First-principles data

r2SCAN gives Sc4RuZnGa2 in R-3m an energy below which phonons contribute half of the electrical resistivity at 77 K of 12 meV.
r2SCAN predicts that Zn(IO3)2 in P2_1 (at 600 K) has a size of cubic forces relative to harmonic forces in per cent for classical thermal motion of 22, a 4ph percentage of the scattering rate of heat-carrying modes of 17 and a 100 × κ_C/(κ_P + κ_C) of 44.
r²SCAN+rVV10 predicts that Bi2Sb2Te3Se3 in R3m has a volume per atom of 31.0 Å³ per atom.
r²SCAN with spin–orbit coupling predicts that conduction electrons in FePTe in P2_1/c (remark: The undoped crystal's own electrons and holes change the coefficient by 10 μV/K or more up to 10¹⁹ per cm³ at 900 K, and the second set's often at heavier doping and lower temperature too. Those values hang on the gap, and on giving electrons and holes the same relaxation time. r2SCAN usually makes a gap too narrow) has a Seebeck coefficient S at room temperature and doping concentration 1e+18 cm⁻³ of -718 uV/K, a Seebeck coefficient S at room temperature and doping concentration 1e+19 cm⁻³ of -521 uV/K, a Seebeck coefficient S at room temperature and doping concentration 1e+20 cm⁻³ of -334 uV/K and a Seebeck coefficient S at room temperature and doping concentration 1e+21 cm⁻³ of -173 uV/K.
r2SCAN predicts that BaCr2S4 in Pmmn (at 600 K) has a κ-weighted median phonon group velocity for transport along the most conductive direction of 2.3 km/s and a median τ_ph (heat carriers, highest-κ direction) of 3.8 ps.
r²SCAN with spin–orbit coupling predicts that holes in YNbRh2Sb2 in Pmn2_1 (remark: The undoped crystal's own electrons and holes change the coefficient by 10 μV/K or more up to 10¹⁸ per cm³ at 600 K and up to 10¹⁹ at 900 K, and the second set's often at heavier doping and lower temperature too. Those values hang on the gap, and on giving electrons and holes the same relaxation time. HSE06 gives these bands a gap of 1.07 eV) has a maximum S²σ/τ at room temperature of 5.7 ×10¹⁰ W/(m K² s), a maximum S²σ/τ at 600 K of 18 ×10¹⁰ W/(m K² s) and a maximum S²σ/τ at 900 K of 33 ×10¹⁰ W/(m K² s).
r2SCAN gives Zr6AlTe2 in P-62m a per-axis rms displacement of Zr atoms from equilibrium at 0 K of 0.039 Å, a per-axis rms displacement of Al atoms from equilibrium at 0 K of 0.052 Å and a per-axis rms displacement of Te atoms from equilibrium at 0 K of 0.035 Å.
r2SCAN predicts that BiScO4 in Cmmm has a formation energy per atom of -2.14 eV atom⁻¹.
r²SCAN+rVV10 gives SrAg2GeSe4 in I222 a volume per atom of 25.1 Å³ per atom.
r²SCAN+rVV10 predicts that CsNdS2 in P6_3/mmc (at 600 K) has a size of cubic forces relative to harmonic forces in per cent for classical thermal motion of 29, a 4ph percentage of the scattering rate of heat-carrying modes of 15 and a 100 × κ_C/(κ_P + κ_C) of 6.
r²SCAN+rVV10 and r²SCAN predicts that La3AsS6 in Cmc2_1 has an elastic constant C11 of 93.5 GPa, an elastic constant C12 of 36.3 GPa, an elastic constant C13 of 27.4 GPa, an elastic constant C22 of 85.4 GPa, an elastic constant C23 of 27.2 GPa and an elastic constant C33 of 68.7 GPa.
r²SCAN and HSE06 gives La6FeSn2S14 in P3 (remark: signs depend on the cell's orientation) a piezoelectric constant e11 of 0.01 C/m², a piezoelectric constant e14 of -0.02 C/m², a piezoelectric constant e15 of 0.10 C/m², a piezoelectric constant e22 of 0.03 C/m², a piezoelectric constant e31 of 0.55 C/m² and a piezoelectric constant e33 of -1.33 C/m².
r2SCAN gives AgZnGaS3 in Cm a max. phonon frequency of 409 cm^-1, a highest zone-centre LO frequency of 409 cm^-1, a ⟨ω_ph⟩ of 200 cm^-1, a Debye temperature Θ_D based on the mean phonon frequency ⟨ω⟩ of 383 K, a largest phonon band gap of 13 cm^-1 and a ZPE of 37.2 meV per atom.
r2SCAN predicts that BaAlSi5O2N7 in P1 (remark: signs depend on the cell's orientation) has a lattice contribution to the linear electro-optic coefficient r22 of 2.94 pm/V, a lattice contribution to the linear electro-optic coefficient r33 of -2.04 pm/V, a lattice contribution to the linear electro-optic coefficient r12 of -1.21 pm/V, a lattice contribution to the linear electro-optic coefficient r11 of 1.91 pm/V, a lattice contribution to the linear electro-optic coefficient r13 of 1.14 pm/V and a lattice contribution to the linear electro-optic coefficient r61 of -0.70 pm/V.
r²SCAN+rVV10 gives BiInSe3 in Cmc2_1 (remark: has imaginary modes) a largest imaginary phonon frequency of -10 cm^-1 and a max. phonon frequency of 203 cm^-1.
r²SCAN with spin–orbit coupling predicts that electrons in CaTiTeO6 in P312 has a maximum S²σ/τ at room temperature of 4.9 ×10¹⁰ W/(m K² s), a maximum S²σ/τ at 600 K of 13 ×10¹⁰ W/(m K² s) and a maximum S²σ/τ at 900 K of 18 ×10¹⁰ W/(m K² s).